Computed values

## MoWSSe3 in P2_1/m, neutral W vacancy defect (VW), 24-atom cell, μ_i = μ_i(pure element)
LDA results
remark: doubtful: it includes the strain energy of another functional's geometry
formation energy: 4.69 eV

## moissanite-6H (carborundum), substitutional Cr on the Si site (CrSi) (site 3 of 3), substitution level 1/24
MACE-MPA-0 (machine-learned potential) results
substitution energy: 2.69 eV